First-principles data

Within HSE06, a (100) slab of CaRhNiSi2 [I-4m2] (7.9 Å film) is found to have a work function Φ of 4.0 eV.

A (100) slab of LaPtPdAl2 [P4/nmm] (6.5 Å film) was studied in r²SCAN+SOC, where its work function Φ equals 3.8 eV.

A (001) slab of Ti5Ru6Sb [Immm] (6.5 Å film) was studied in HSE06, where its work function Φ equals 4.6 eV.

A (0001) slab of VRu3 [P63/mmc] (6.3 Å film) was studied in HSE06, where its work function Φ equals 4.5 eV.